First-principles data

r²SCAN run on amorphous In-Ga-Zn oxide (In:Ga:Zn = 3:1:1), Zn atom (bonded to 4 O; 2.85 Å from the defect) at interstitial H (charge +1; as a hydroxyl; nearest metals Ga at 2.4 Å, Zn at 2.7 Å, Zn at 2.8 Å, Zn at 2.9 Å and Ga at 3.0 Å) (remark: such values missed their lab check; a learned potential made the glass) finished: quadrupole coupling C_Q of ⁶⁷Zn = 28.4 MHz, field-gradient asymmetry η = 0.31